Computed values

## antifluorite dimagnesium carbide, +3% biaxial strain in the (001) plane
vdW-DF3-opt1 results
energy relative to the unstrained cell: 18.00 meV/atom
mean in-plane stress, positive in tension: 7.530 GPa